crystal & symmetry & method & result \\
\hline
Sc₂ZnGa₅ & #55 & DFT (r2SCAN) & hyperbolic spectral bandwidth Δ(ħω) 0.00 eV; interband ε2 averaged over 800–2500 nm 22 \\
PbTaS2 & P63/mmc & DFT (r2SCAN) & perceptual lightness L* 67; CIE 1976 a* coordinate 0.00; CIELAB b* -1; CIE 1976 a,b chroma 1 \\
Au₆Zn₈In & #148 & DFT (r2SCAN) & Au 5d partial density of states at the Fermi level per eV per Au atom 0.055; Zn 3d partial density of states at the Fermi level per eV per Zn atom 0.006; In 5s partial density of states at the Fermi level per eV per In atom 0.078; In 5p partial density of states at the Fermi level per eV per In atom 0.53 \\
NbPdZn₂ & #123 & DFT (r2SCAN) & hyperbolic spectral bandwidth Δ(ħω) 0.00 eV; interband ε2 averaged over 800–2500 nm 37 \\